Relaxed structures from a DFT study of interstitial Cu at the Al core of the perfect 60° dislocation in AlAs (F-43m)

They can include metastable forms and reference structures, such as a clean host or a free molecule. Learned potentials proposed many of the starting structures, and made any amorphous part.

The defect in the dipole's cell (Al288As288Cu, charge -1), relaxed in r2SCAN:
577
Lattice="18.933 -19.7561 -0.9002 22.6942 19.7561 0.4501 0 0 16.0645" pbc="T T T"
As 24.798 -0.431 -0.258
As 23.021 -3.707 -0.016
Al 18.33 -2.873 -0.028
Al 25.33 -2.856 -0.012
As 20.882 -6.993 0.147
Al 23.191 -6.169 0.119
As 16.09 -3.747 0.068
As 30.349 -3.407 0.143
As 20.67 -16.872 0.207
Al 23.041 -16.037 0.205
As 23.206 -13.566 0.229
Al 25.565 -12.77 0.239
As 25.622 -10.276 0.213
Al 20.939 -9.456 0.212
Al 27.964 -9.433 0.247
As 27.972 -6.912 0.178
Al 16.266 -6.191 0.218
Al 30.307 -5.972 0.236
Al 16.131 -16.059 0.264
As 16.287 -13.602 0.328
Al 18.59 -12.752 0.262
As 18.633 -10.292 0.263
Al 14.069 -9.491 0.389
As 14.01 -7.063 0.396
Al 11.626 -3.011 0.425
Al 32.89 -2.738 0.431
As 11.12 -0.631 0.353
As 11.783 -10.306 0.517
Al 9.462 -6.377 0.626
As 40.506 -0.443 0.598
Al 35.936 0.431 0.634
As 7.141 -7.056 0.736
As 33.507 -0.328 0.678
As 9.452 -3.992 0.754
Al 30.337 0.784 0.812
As 36.521 2.847 0.778
Al 5.167 -2.841 0.888
Al 34.488 7.037 0.903
Al 1.237 0.446 1.047
Al 32.184 3.946 0.958
As 32.172 6.349 1.01
As 5.749 -0.426 1.081
Al 8.188 0.34 1.08
As 8.856 2.759 1.131
Al 29.842 10.287 1.115
As 29.899 3.22 1.229
Al 11.359 3.465 1.246
As 11.331 6.014 1.228
Al 27.561 7.118 1.202
As 13.673 9.459 1.238
As 27.532 9.535 1.217
As 25.32 6.19 1.314
Al 13.663 6.938 1.296
As 20.683 9.448 1.331
Al 16.023 10.276 1.305
Al 22.99 10.291 1.305
As 16.093 12.759 1.302
As 23.048 12.751 1.331
Al 18.452 13.566 1.345
Al 25.353 13.613 1.293
As 16.248 2.845 1.426
Al 25.455 3.74 1.377
As 18.411 6.153 1.37
Al 20.722 6.984 1.364
As 18.663 16.029 1.397
As 25.538 16.067 1.371
Al 21.038 16.882 1.409
As 14.415 -0.525 1.524
As 23.209 2.862 1.473
Al 18.559 3.686 1.458
Al 16.658 0.392 1.629
As 21.349 -0.438 1.72
Al 23.612 0.422 1.711
As 28.3 -0.284 1.776
As 19.517 -3.714 2.003
As 26.627 -3.628 2.037
Al 21.797 -2.876 1.963
As 24.408 -6.968 2.141
Al 19.704 -6.169 2.147
Al 14.917 -2.914 2.057
Al 28.962 -2.692 2.078
Al 19.551 -16.036 2.222
Al 22.054 -12.739 2.237
As 22.11 -10.27 2.221
Al 24.44 -9.447 2.211
As 17.423 -7.014 2.226
Al 26.734 -6.112 2.163
As 17.222 -16.903 2.258
As 19.726 -13.574 2.263
Al 15.186 -12.749 2.35
As 29.125 -10.319 2.27
Al 17.489 -9.465 2.277
As 31.483 -6.88 2.267
As 15.204 -10.308 2.383
Al 12.864 -6.266 2.421
Al 33.868 -6.133 2.4
As 12.74 -3.848 2.415
As 34.04 -3.657 2.433
Al 10.633 -9.534 2.546
Al 36.475 -2.868 2.506
As 10.605 -7.131 2.61
As 37.061 -0.45 2.596
Al 39.421 0.419 2.603
Al 6.053 -6.215 2.768
Al 8.448 -3.105 2.8
Al 32.462 0.71 2.758
Al 35.514 3.769 2.806
As 6.135 -3.78 2.873
As 33.227 3.045 2.925
As 35.588 6.2 2.892
Al 31.028 7.114 3.041
As 9.017 -0.732 3.103
As 2.307 -0.409 3.054
Al 4.684 0.443 3.087
Cu 30.137 1.453 3.133
As 5.245 2.874 3.111
Al 7.678 3.631 3.136
As 30.998 9.523 3.102
Al 28.716 4.015 3.19
As 7.789 6.124 3.153
As 28.711 6.407 3.21
Al 10.162 6.909 3.218
Al 12.509 10.344 3.227
Al 26.408 10.325 3.248
As 12.664 2.732 3.286
As 14.884 6.132 3.325
Al 24.172 7.012 3.326
As 17.195 9.445 3.322
As 24.125 9.463 3.309
Al 19.526 10.27 3.34
As 26.44 12.762 3.289
Al 21.925 13.58 3.349
Al 13.132 0.267 3.433
As 26.584 2.929 3.405
Al 14.991 3.644 3.397
As 21.888 6.162 3.379
Al 17.216 6.968 3.366
As 19.596 12.737 3.352
As 22.135 16.039 3.41
Al 24.472 16.918 3.393
As 19.764 2.859 3.491
Al 22.045 3.704 3.467
As 17.881 -0.441 3.684
Al 20.151 0.412 3.691
Al 27.056 0.51 3.713
As 24.82 -0.414 3.755
As 23.026 -3.699 3.999
Al 18.33 -2.874 3.989
Al 25.335 -2.846 4.003
Al 23.194 -6.163 4.134
As 16.09 -3.749 4.084
As 30.366 -3.402 4.149
As 20.666 -16.872 4.224
Al 23.039 -16.036 4.221
As 23.205 -13.566 4.245
As 25.623 -10.275 4.228
Al 20.941 -9.453 4.227
As 20.885 -6.989 4.162
As 27.977 -6.909 4.19
Al 16.266 -6.192 4.235
Al 30.315 -5.968 4.245
Al 16.133 -16.057 4.28
As 16.289 -13.6 4.343
Al 25.565 -12.769 4.255
Al 18.592 -12.75 4.278
As 18.635 -10.29 4.279
Al 27.966 -9.43 4.26
Al 14.067 -9.494 4.405
As 14.009 -7.065 4.413
Al 11.625 -3.012 4.442
Al 32.926 -2.748 4.435
As 11.12 -0.631 4.37
As 11.78 -10.309 4.533
Al 9.461 -6.378 4.644
As 33.654 -0.369 4.612
As 40.486 -0.437 4.614
Al 36.011 0.42 4.61
As 7.141 -7.061 4.755
As 9.451 -3.994 4.771
As 36.526 2.848 4.795
Al 5.168 -2.841 4.905
Al 32.189 3.948 4.946
Al 34.484 7.034 4.919
As 32.163 6.348 5.028
As 5.754 -0.427 5.097
Al 8.192 0.339 5.096
Al 1.226 0.447 5.064
As 8.857 2.759 5.147
As 29.911 3.137 5.098
Al 29.844 10.282 5.136
As 11.332 6.014 5.244
Al 27.568 7.106 5.247
Al 11.359 3.465 5.263
As 25.318 6.199 5.339
Al 13.663 6.938 5.312
As 20.682 9.447 5.349
As 13.674 9.46 5.253
As 27.535 9.525 5.25
Al 16.022 10.279 5.321
Al 22.99 10.29 5.326
As 23.049 12.749 5.349
As 16.09 12.765 5.316
Al 25.353 13.612 5.313
As 16.248 2.843 5.444
Al 25.441 3.752 5.402
As 18.411 6.152 5.387
Al 20.721 6.984 5.384
Al 18.45 13.57 5.361
As 18.659 16.034 5.414
As 25.539 16.066 5.388
Al 21.035 16.885 5.425
As 14.413 -0.528 5.541
Al 30.388 0.757 5.538
As 23.204 2.861 5.494
Al 18.559 3.685 5.477
Al 16.656 0.39 5.647
As 21.359 -0.437 5.738
As 28.267 -0.363 5.747
Al 23.626 0.422 5.728
As 19.519 -3.713 6.019
Al 21.8 -2.876 5.979
As 26.62 -3.654 6.051
Al 14.915 -2.917 6.073
Al 28.962 -2.749 6.087
Al 19.549 -16.036 6.24
As 22.107 -10.272 6.237
Al 24.437 -9.453 6.227
As 17.423 -7.015 6.242
As 24.403 -6.975 6.156
Al 19.704 -6.169 6.163
Al 26.73 -6.13 6.177
As 17.218 -16.904 6.277
As 19.724 -13.575 6.279
Al 22.053 -12.741 6.253
As 29.125 -10.319 6.285
Al 17.488 -9.465 6.292
As 31.483 -6.881 6.28
Al 15.184 -12.751 6.364
As 15.203 -10.31 6.398
Al 12.861 -6.272 6.437
Al 33.867 -6.132 6.418
As 12.738 -3.853 6.431
As 34.04 -3.653 6.459
Al 36.475 -2.865 6.526
Al 10.627 -9.546 6.563
As 10.601 -7.141 6.626
As 37.04 -0.443 6.633
Al 39.41 0.419 6.632
Al 32.661 0.657 6.642
Al 6.052 -6.217 6.786
Al 8.447 -3.106 6.817
Al 35.493 3.765 6.819
As 6.134 -3.782 6.891
As 33.201 3.039 6.933
As 35.585 6.196 6.906
As 9.016 -0.733 7.121
As 2.311 -0.409 7.063
Al 4.686 0.443 7.1
As 5.246 2.875 7.126
Al 31.026 7.088 7.067
As 30.992 9.5 7.121
Al 7.678 3.631 7.151
Al 28.763 3.843 7.189
As 7.789 6.125 7.169
As 28.742 6.27 7.204
Al 10.162 6.909 7.233
Al 12.509 10.343 7.242
As 12.663 2.731 7.302
As 14.883 6.131 7.341
As 17.194 9.444 7.336
As 24.124 9.464 7.33
Al 26.408 10.324 7.271
As 26.439 12.761 7.31
Al 13.13 0.265 7.449
As 26.584 2.891 7.409
Al 14.989 3.644 7.413
As 21.887 6.161 7.399
Al 17.215 6.967 7.382
Al 24.171 7.012 7.352
Al 19.524 10.27 7.356
As 19.595 12.737 7.366
Al 21.924 13.58 7.364
As 22.136 16.039 7.423
Al 24.473 16.919 7.408
As 19.765 2.859 7.51
Al 22.046 3.703 7.49
As 17.882 -0.441 7.699
Al 20.153 0.411 7.706
Al 27.08 0.489 7.718
As 24.841 -0.432 7.771
As 23.025 -3.705 8.016
Al 18.33 -2.874 8.004
Al 25.337 -2.866 8.02
As 16.089 -3.75 8.1
As 20.669 -16.871 8.238
Al 23.041 -16.036 8.236
As 25.622 -10.277 8.244
Al 20.939 -9.455 8.244
As 20.883 -6.992 8.179
As 27.974 -6.917 8.207
Al 23.193 -6.169 8.151
As 30.357 -3.423 8.168
Al 16.122 -16.059 8.295
As 23.205 -13.566 8.26
Al 18.588 -12.752 8.294
Al 25.565 -12.77 8.271
As 18.633 -10.293 8.295
Al 27.965 -9.436 8.277
Al 16.264 -6.194 8.25
Al 30.312 -5.983 8.263
As 16.284 -13.602 8.359
Al 14.065 -9.497 8.421
As 14.007 -7.068 8.428
As 11.119 -0.634 8.387
As 11.778 -10.317 8.549
Al 11.624 -3.015 8.457
Al 32.903 -2.753 8.456
As 40.51 -0.442 8.619
Al 35.963 0.427 8.644
Al 9.46 -6.383 8.659
As 33.56 -0.351 8.669
As 7.14 -7.069 8.77
As 9.45 -3.998 8.787
As 36.507 2.85 8.811
Al 5.166 -2.84 8.921
Al 34.482 7.025 8.937
Al 32.179 3.912 8.993
As 32.168 6.32 9.049
As 5.747 -0.426 9.114
Al 8.187 0.339 9.113
Al 1.239 0.447 9.075
As 8.855 2.759 9.163
As 29.917 3.1 9.18
Al 27.594 7.052 9.236
As 27.545 9.483 9.249
Al 29.843 10.272 9.151
Al 11.358 3.464 9.279
As 11.33 6.013 9.259
As 25.33 6.179 9.349
Al 13.662 6.938 9.328
As 13.672 9.458 9.269
Al 16.022 10.275 9.335
Al 22.987 10.292 9.343
As 16.093 12.758 9.328
Al 25.35 13.615 9.329
Al 25.467 3.731 9.429
As 18.409 6.153 9.404
Al 20.72 6.985 9.401
As 20.68 9.449 9.366
As 23.045 12.752 9.366
Al 18.451 13.567 9.375
As 18.665 16.03 9.427
As 25.536 16.069 9.406
Al 21.039 16.883 9.44
As 16.247 2.844 9.46
As 23.219 2.855 9.508
Al 18.558 3.686 9.494
As 14.413 -0.528 9.556
As 21.362 -0.44 9.749
Al 16.656 0.39 9.662
Al 23.631 0.415 9.739
As 28.276 -0.372 9.78
As 19.517 -3.715 10.034
Al 21.799 -2.879 9.995
As 26.625 -3.655 10.071
Al 14.915 -2.917 10.088
Al 28.975 -2.764 10.12
Al 30.275 0.892 10.087
Al 24.437 -9.454 10.243
As 24.403 -6.976 10.173
Al 19.703 -6.17 10.179
Al 26.732 -6.133 10.195
As 17.22 -16.902 10.288
Al 19.55 -16.035 10.253
As 19.725 -13.575 10.294
Al 22.053 -12.741 10.269
As 22.107 -10.273 10.253
As 29.124 -10.322 10.302
Al 17.487 -9.466 10.309
As 17.422 -7.016 10.258
As 31.482 -6.888 10.299
Al 15.184 -12.751 10.383
As 15.202 -10.31 10.415
Al 33.869 -6.144 10.428
As 12.738 -3.853 10.447
Al 12.861 -6.272 10.453
As 34.048 -3.671 10.458
Al 36.481 -2.869 10.538
Al 10.628 -9.546 10.58
As 10.602 -7.141 10.642
As 37.084 -0.452 10.613
Al 39.436 0.419 10.628
Al 6.052 -6.218 10.798
Al 8.447 -3.107 10.832
Al 32.688 0.659 10.775
Al 35.501 3.767 10.848
As 6.134 -3.783 10.905
As 35.586 6.198 10.928
As 33.212 3.043 10.985
As 9.016 -0.734 11.136
As 2.302 -0.406 11.086
Al 4.681 0.444 11.119
As 5.244 2.875 11.143
Al 31.029 7.087 11.083
As 30.996 9.499 11.137
Al 7.677 3.63 11.168
Al 28.804 3.876 11.248
As 7.788 6.123 11.185
As 28.74 6.293 11.239
Al 10.161 6.907 11.25
As 12.662 2.732 11.318
As 24.127 9.456 11.34
Al 12.509 10.339 11.259
Al 26.414 10.309 11.268
As 26.442 12.75 11.316
As 26.618 2.891 11.435
Al 14.989 3.645 11.429
As 14.882 6.133 11.357
As 21.892 6.158 11.41
Al 17.214 6.969 11.399
Al 24.18 7.003 11.361
As 17.192 9.447 11.355
Al 19.522 10.273 11.373
As 19.591 12.74 11.385
Al 21.921 13.583 11.382
As 22.132 16.043 11.444
Al 24.469 16.922 11.426
Al 13.131 0.266 11.464
As 19.769 2.859 11.523
Al 22.053 3.699 11.503
As 17.882 -0.441 11.713
Al 20.153 0.41 11.718
As 24.821 -0.437 11.789
Al 27.058 0.471 11.752
As 23.022 -3.708 12.032
Al 18.33 -2.875 12.02
Al 25.334 -2.869 12.04
As 16.089 -3.749 12.116
As 20.882 -6.993 12.194
As 27.975 -6.917 12.225
Al 23.191 -6.171 12.167
As 30.371 -3.423 12.191
As 20.665 -16.872 12.255
Al 16.133 -16.057 12.313
Al 23.038 -16.037 12.253
As 23.204 -13.567 12.277
Al 18.591 -12.751 12.31
Al 25.565 -12.771 12.287
As 18.633 -10.292 12.311
As 25.621 -10.278 12.26
Al 20.939 -9.456 12.26
Al 27.965 -9.436 12.294
Al 16.264 -6.194 12.266
Al 30.314 -5.983 12.281
As 16.29 -13.601 12.375
Al 14.064 -9.497 12.438
As 14.007 -7.068 12.445
As 11.119 -0.633 12.401
Al 11.625 -3.013 12.473
Al 32.934 -2.786 12.465
As 11.777 -10.317 12.567
As 33.75 -0.441 12.645
Al 36.073 0.409 12.646
Al 9.46 -6.38 12.675
As 40.481 -0.434 12.651
As 7.14 -7.064 12.784
As 9.451 -3.996 12.802
As 36.527 2.846 12.83
Al 5.167 -2.841 12.935
Al 32.15 3.91 13.03
Al 34.476 7.024 12.956
As 5.751 -0.427 13.129
Al 8.19 0.34 13.128
Al 1.222 0.448 13.098
As 32.161 6.32 13.071
As 8.856 2.759 13.179
Al 29.843 10.278 13.163
As 29.901 3.082 13.26
Al 11.358 3.465 13.295
As 11.331 6.014 13.277
Al 13.662 6.939 13.345
Al 27.582 7.079 13.256
As 13.672 9.46 13.288
As 27.54 9.504 13.264
Al 25.353 13.612 13.336
Al 25.477 3.726 13.445
As 18.411 6.153 13.417
As 25.33 6.178 13.365
Al 20.722 6.983 13.412
As 20.682 9.447 13.379
Al 16.02 10.28 13.355
Al 22.99 10.29 13.353
As 23.048 12.75 13.378
As 16.087 12.767 13.352
Al 18.447 13.572 13.395
As 18.656 16.037 13.45
As 25.538 16.066 13.417
As 16.248 2.844 13.474
As 23.223 2.858 13.523
Al 18.559 3.685 13.507
Al 21.032 16.888 13.459
As 14.414 -0.526 13.572
Al 16.658 0.391 13.676
As 21.353 -0.44 13.763
As 28.25 -0.389 13.798
Al 23.619 0.418 13.757
Al 21.798 -2.878 14.012
As 19.517 -3.715 14.051
As 26.615 -3.662 14.089
Al 14.916 -2.915 14.104
Al 28.959 -2.756 14.124
As 24.399 -6.98 14.19
Al 19.703 -6.17 14.195
Al 26.725 -6.135 14.211
Al 30.294 0.824 14.157
As 17.221 -16.904 14.309
Al 19.551 -16.037 14.272
As 19.725 -13.576 14.312
Al 22.052 -12.743 14.286
As 22.106 -10.275 14.27
As 29.124 -10.319 14.32
Al 17.488 -9.466 14.325
Al 24.435 -9.456 14.259
As 17.422 -7.016 14.274
As 31.48 -6.881 14.321
Al 15.184 -12.752 14.397
As 15.203 -10.311 14.431
Al 12.863 -6.269 14.469
Al 33.865 -6.134 14.458
As 12.739 -3.85 14.463
As 34.035 -3.656 14.507
Al 10.629 -9.539 14.595
Al 36.47 -2.864 14.562
Al 32.728 0.607 14.612
As 10.604 -7.135 14.658
As 37.043 -0.444 14.694
Al 39.411 0.419 14.677
Al 6.052 -6.214 14.813
Al 8.448 -3.105 14.848
As 6.135 -3.78 14.92
Al 35.493 3.761 14.859
As 35.587 6.193 14.94
As 33.21 3.009 14.989
As 2.307 -0.409 15.097
Al 4.684 0.443 15.133
Al 31.021 7.104 15.094
As 9.017 -0.732 15.152
As 5.245 2.874 15.158
Al 7.678 3.631 15.184
As 7.788 6.124 15.202
As 30.995 9.514 15.152
As 12.664 2.733 15.334
Al 28.775 3.924 15.252
As 28.723 6.337 15.262
Al 10.161 6.909 15.267
Al 12.508 10.343 15.278
Al 26.408 10.327 15.282
As 26.439 12.763 15.331
Al 14.99 3.645 15.445
As 14.884 6.132 15.373
As 21.889 6.16 15.425
Al 17.216 6.968 15.413
Al 24.175 7.008 15.371
As 17.194 9.446 15.369
As 24.125 9.461 15.354
Al 19.525 10.271 15.387
As 19.595 12.737 15.398
Al 21.925 13.581 15.395
Al 24.473 16.917 15.439
Al 13.132 0.267 15.481
As 19.766 2.86 15.537
As 26.615 2.886 15.458
Al 22.049 3.702 15.513
As 22.135 16.04 15.456
As 17.881 -0.44 15.729
Al 20.152 0.412 15.735
Al 27.046 0.452 15.77
